When CaCo2Si3 (Cmcm) is calculated with r2SCAN, the interband imaginary permittivity ε″ at 3 eV is 12 and the interband imaginary permittivity ε″ at 5 eV is 9.3.